HSE06 on r2SCAN geometries predicts that a Zn atom (bonded to 4 O; 3.77 Å from the defect) at an O vacancy holding one H (charge -1; as H on metal; the missing O was bonded to 3 In and 1 Zn; nearest metals In at 1.7 Å, Zn at 2.0 Å, In at 2.5 Å, In at 2.7 Å and In at 2.8 Å) in amorphous InGaZnO4 of low density (5.53 g/cm³) (remark: such values missed their lab check; a learned potential made the glass; it may ionize in a larger cell; metals trap two of the electrons, and in HSE06 such forms are almost never as stable as charge +1; the sign means little, as η is near 1) has a ⁶⁷Zn C_Q of -21.8 MHz.